{"compound": "GaAlN2", "space_group": "P3m1", "system": "N vacancy, site 1b at 1/3 2/3 0.87", "method": "r2SCAN with HSE06 band edges", "N_unpaired (q = +3)": 0.00, "N_unpaired (q = +2)": 1, "N_unpaired (q = +1)": 0.00, "N_unpaired (q = 0)": 1, "N_unpaired (q = -1)": 0.00}
{"compound": "K2Te3", "space_group": "Pnma, orthorhombic", "system": "O_Te, multiplicity 4, Wyckoff letter c, fractional position 0.24, 0.25, 0.79", "method": "r2SCAN+rVV10 with HSE06 band edges", "remark": "further charges may be stable", "N_unpaired (q = +1)": 1, "N_unpaired (q = 0)": 0.00, "N_unpaired (q = -2)": 0.00}
{"compound": "NaCa2Si3O8(OH)", "space_group": "P-1, triclinic", "system": "V_H", "method": "r2SCAN with HSE06 band edges", "N_unpaired (q = +1)": 0.00, "N_unpaired (q = 0)": 1, "N_unpaired (q = -1)": 0.00}
{"compound": "MgBeSi2P4", "space_group": "I-4, tetragonal", "system": "Li_Be", "method": "r2SCAN with HSE06 band edges", "remark": "further charges may be stable", "N_unpaired (q = 0)": 1, "N_unpaired (q = -1)": 0.00}
{"compound": "BaBiSbO6", "space_group": "P-31c, trigonal", "system": "Sb_Bi", "method": "r2SCAN with HSE06 band edges", "remark": "Its formation energy is below zero at every Fermi level, so either the crystal takes up this defect in bulk, or a competing phase that would limit it isn't listed", "N_unpaired (q = +1)": 1, "N_unpaired (q = 0)": 0.00}
{"compound": "Ta2Pd3Se8", "space_group": "Pbam, orthorhombic", "system": "Pd_i", "method": "r2SCAN with HSE06 band edges", "remark": "further charges may be stable", "N_unpaired (q = +1)": 1, "N_unpaired (q = 0)": 0.00}
{"compound": "La3AgSiSe7", "space_group": "P63, hexagonal", "system": "Al_Si", "method": "r2SCAN with HSE06 band edges", "remark": "further charges may be stable", "N_unpaired (q = 0)": 1, "N_unpaired (q = -1)": 0.00}
{"compound": "Sr2(CN2)Cl2", "space_group": "C2/m, monoclinic", "system": "S_Cl", "method": "r2SCAN with HSE06 band edges", "N_unpaired (q = +1)": 0.00, "N_unpaired (q = 0)": 1, "N_unpaired (q = -1)": 0.00}
{"compound": "delafossite LaCuO2", "system": "V_La", "method": "r2SCAN with HSE06 band edges", "remark": "further charges may be stable", "N_unpaired (q = -1)": 2, "N_unpaired (q = -2)": 1, "N_unpaired (q = -3)": 0.00}
{"compound": "Cu2CdSnSe2S2", "space_group": "C2, monoclinic", "system": "Co_Sn", "method": "r2SCAN with HSE06 band edges", "N_unpaired (q = 0)": 1, "N_unpaired (q = -1)": 4}
{"compound": "ordered Sr0.2Ca0.8O", "space_group": "C2/m, monoclinic", "system": "V_Ca, Wyckoff position 4i (0.4, 0, 0.6)", "method": "r2SCAN with HSE06 band edges", "N_unpaired (q = -1)": 1, "N_unpaired (q = -2)": 0.00}
{"compound": "BaMgTe2O7", "space_group": "Ama2, orthorhombic", "system": "N_O, 4b (0.25, 0.49, 0.96)", "method": "r2SCAN with HSE06 band edges", "N_unpaired (q = +3)": 0.00, "N_unpaired (q = +2)": 1, "N_unpaired (q = +1)": 0.00, "N_unpaired (q = 0)": 1, "N_unpaired (q = -1)": 0.00}
{"compound": "BaPdTe", "space_group": "I41md, tetragonal", "system": "As_Te", "method": "r2SCAN+rVV10 with HSE06 band edges", "remark": "further charges may be stable", "N_unpaired (q = 0)": 1, "N_unpaired (q = -1)": 0.00}
{"compound": "CuPt-ordered Ga0.5Al0.5As", "space_group": "R3m, rhombohedral", "system": "Al_i", "method": "r2SCAN with HSE06 band edges", "N_unpaired (q = +3)": 0.00, "N_unpaired (q = +2)": 1, "N_unpaired (q = +1)": 0.00}
{"compound": "Mg3N2", "space_group": "Ia-3", "system": "C on N's site, site 8a at 0 0 0", "method": "r2SCAN with HSE06 band edges", "N_unpaired (q = +2)": 3, "N_unpaired (q = +1)": 2, "N_unpaired (q = 0)": 1, "N_unpaired (q = -1)": 0.00}
{"compound": "Li2O", "space_group": "Fm-3m, cubic", "system": "Cu_i", "method": "r2SCAN with HSE06 band edges", "N_unpaired (q = +2)": 1, "N_unpaired (q = +1)": 0.00, "N_unpaired (q = 0)": 1, "N_unpaired (q = -1)": 0.00}
{"compound": "Ca2Ge3O8", "space_group": "C2/m, monoclinic", "system": "Ge_Ca", "method": "r2SCAN with HSE06 band edges", "remark": "further charges may be stable", "N_unpaired (q = +2)": 0.00, "N_unpaired (q = +1)": 1, "N_unpaired (q = 0)": 0.00}
{"compound": "BeCdSn2As4", "space_group": "I-4, tetragonal", "system": "O_As", "method": "r2SCAN+rVV10 with HSE06 band edges", "N_unpaired (q = +1)": 0.00, "N_unpaired (q = 0)": 1, "N_unpaired (q = -1)": 0.00}
{"compound": "GaAl2P3", "space_group": "Cc, monoclinic", "system": "V_Ga", "method": "r2SCAN with HSE06 band edges", "remark": "further charges may be stable", "N_unpaired (q = -1)": 2, "N_unpaired (q = -2)": 1, "N_unpaired (q = -3)": 0.00}
{"compound": "BiBO3", "space_group": "P21/c, monoclinic", "system": "Eu_Bi", "method": "r2SCAN with HSE06 band edges", "N_unpaired (q = 0)": 6, "N_unpaired (q = -1)": 7, "N_unpaired (q = -2)": 8}
{"compound": "BeSiAsP", "space_group": "I212121", "system": "Si vacancy", "method": "r2SCAN with HSE06 band edges", "remark": "further charges may be stable", "N_unpaired (q = +2)": 0.00, "N_unpaired (q = +1)": 1, "N_unpaired (q = 0)": 0.00}
{"compound": "Ruddlesden-Popper K3Zn2F7", "system": "S_F, Wyckoff 4e, x = 0, y = 0, z = 0.31", "method": "r2SCAN with HSE06 band edges", "remark": "further charges may be stable", "N_unpaired (q = +1)": 0.00, "N_unpaired (q = 0)": 1, "N_unpaired (q = -1)": 0.00}
{"compound": "Sr5Ge2N6", "space_group": "C2/c, monoclinic", "system": "Li_Sr, 8f site at (0.16, 0.41, 0.72)", "method": "r2SCAN with HSE06 band edges", "remark": "further charges may be stable", "N_unpaired (q = 0)": 1, "N_unpaired (q = -1)": 0.00}
{"compound": "zinc-blende ZnS", "system": "Sb_S", "method": "r2SCAN with HSE06 band edges", "N_unpaired (q = +1)": 2, "N_unpaired (q = 0)": 1, "N_unpaired (q = -1)": 0.00}
{"compound": "LiSi2N3", "space_group": "Cmc21", "system": "Li vacancy", "method": "r2SCAN with HSE06 band edges", "remark": "further charges may be stable", "N_unpaired (q = 0)": 1, "N_unpaired (q = -1)": 0.00}
{"compound": "Sr4Nb2O9", "space_group": "P63/m, hexagonal", "system": "Cl_O, Wyckoff position 12i (0.08, 0.35, 0.6)", "method": "r2SCAN with HSE06 band edges", "N_unpaired (q = +1)": 0.00, "N_unpaired (q = 0)": 1, "N_unpaired (q = -1)": 0.00}
{"compound": "Sr3Ta6Si4O26", "space_group": "P-62m", "system": "La on Sr's site", "method": "r2SCAN with HSE06 band edges", "remark": "further charges may be stable", "N_unpaired (q = +1)": 0.00, "N_unpaired (q = 0)": 1}
{"compound": "CuP10", "space_group": "P-1", "system": "O on P's site, site 2i at 0.25 0.91 0.55", "method": "r2SCAN+rVV10 with HSE06 band edges", "N_unpaired (q = +1)": 0.00, "N_unpaired (q = 0)": 1, "N_unpaired (q = -1)": 0.00}
{"compound": "Bi2(SeO3)3", "space_group": "P21/c, monoclinic", "system": "Pb_Bi, Wyckoff 4e, x = 0.33, y = 0.13, z = 0.69", "method": "r2SCAN with HSE06 band edges", "N_unpaired (q = +1)": 0.00, "N_unpaired (q = 0)": 1, "N_unpaired (q = -1)": 0.00}
{"compound": "Hf3O3N2", "space_group": "Cmcm, orthorhombic", "system": "Nb_Hf, 8f site at (0, 0.14, 0.56)", "method": "r2SCAN with HSE06 band edges", "remark": "further charges may be stable", "N_unpaired (q = +1)": 0.00, "N_unpaired (q = 0)": 1, "N_unpaired (q = -1)": 2, "N_unpaired (q = -3)": 0.00}
{"compound": "InSbS3", "space_group": "Pnma", "system": "S on Sb's site", "method": "r2SCAN+rVV10 with HSE06 band edges", "N_unpaired (q = +1)": 0.00, "N_unpaired (q = 0)": 1, "N_unpaired (q = -1)": 0.00}
{"compound": "BaPdS2", "space_group": "Cmcm, orthorhombic", "system": "Co_Pd", "method": "r2SCAN+rVV10 with HSE06 band edges", "remark": "further charges may be stable", "N_unpaired (q = +1)": 2}